Calculated properties

Compound & Case & Theory & Remark & Minimum W-F distance between adsorbate W and surface F [Å] & Largest adsorption-induced change in W-N bond length [Å] & Largest adsorption-induced change in C-N bond length [Å] \\
\hline
W(NtBu)2(NMe2)2 adsorbed on fluorinated rutile TiO2(110), with 5.2 terminal F and 5.2 bridging F per nm² & coverage 0.65 per nm², intact & r2SCAN+rVV10 & the gap nearly closes, so it's sensitive to the cell and method; the surface is metastable, as it has a lower form & 2.21 & 0.171 & -0.011 \\